Calculations on ScIn2AlGaN5 (space group Cm, no. 8) with PBEsol (remark: doubtful) yield a hole effective mass (harmonic mean over directions) of 0.603 m₀.
With r2SCAN, we obtain for BiPb<sub>2</sub>SbTe<sub>5</sub> (space group No. 1) (remark: doubtful) a hole effective mass (harmonic mean over directions) of 0.565 m₀.
With r2SCAN, we obtain for CaTeO3 (space group P21/c) a hole effective mass (harmonic mean over directions) of 3.400 m₀.
Calculations on RhSrBaH<sub>5</sub> (space group No. 44) (under uniaxial strain of +2.4% in the [100] direction) with vdW-DF-cx (remark: doubtful) yield a hole effective mass (harmonic mean over directions) of 1.386 m₀.
With optB88-vdW, we obtain for CsTlF2 (space group Amm2) (remark: doubtful: it relaxed to a cell whose proportions differ from the given one's by over 8%) a hole effective mass (harmonic mean over directions) of 0.808 m₀.
Calculations on Ca<sub>3</sub>BaTe<sub>4</sub> (space group No. 65) with mBJ yield a hole effective mass (harmonic mean over directions) of 0.423 m₀.
Calculations on corundum-type Ga<sub>2</sub>O<sub>3</sub> (under biaxial strain of -2.4% in the (10-10) plane) with r2SCAN (remark: doubtful) yield a hole effective mass (harmonic mean over directions) of 1.459 m₀.
Calculations on CdLiKS<sub>2</sub> (space group No. 12) with PBEsol yield a hole effective mass (harmonic mean over directions) of 0.767 m₀, a Hill-averaged shear modulus G<sub>H</sub> of 8.41 GPa, an isotropic Young's modulus in the Voigt–Reuss–Hill (VRH) scheme of 23.06 GPa, a ν<sub>H</sub> of 0.372 and an isotropic aggregate V<sub>P</sub> of 3.667 km s⁻¹.
With TASK, we obtain for Cd<sub>2</sub>Mg<sub>2</sub>RbKCs<sub>2</sub>Sb<sub>4</sub> (space group No. 42) (ε = +2.4% along [100], all other strain components zero) a hole effective mass (harmonic mean over directions) of 0.465 m₀.
With PBEsol, we obtain for Ruddlesden–Popper Cd<sub>2</sub>K<sub>3</sub>F<sub>7</sub> (space group No. 139) (remark: doubtful) a hole effective mass (harmonic mean over directions) of 1.255 m₀.
With PBEsol+D3(BJ), we obtain for Ag<sub>6</sub>SbPSe<sub>6</sub> (space group No. 146) a hole effective mass (harmonic mean over directions) of 0.561 m₀.
With rVV10, we obtain for C<sub>6</sub>H<sub>4</sub>S<sub>4</sub> (space group No. 14) (under 3 GPa) a hole effective mass (harmonic mean over directions) of 1.616 m₀.
With r2SCAN, we obtain for SrMg5Te6 (space group C2/m) a hole effective mass (harmonic mean over directions) of 0.350 m₀.
With PBEsol, we obtain for Ba2ScBiPb2O9 (space group Cmmm) (fixed Ba2ScBiTi2O9 cell) (remark: doubtful) a hole effective mass (harmonic mean over directions) of 0.818 m₀.
With PBEsol+U+SOC, we obtain for UNa<sub>2</sub>F<sub>8</sub> (space group No. 139) a hole effective mass (harmonic mean over directions) of 4.363 m₀.
With revTPSS, we obtain for AlInSc<sub>3</sub>N<sub>5</sub> (space group No. 160) a hole effective mass (harmonic mean over directions) of 0.583 m₀.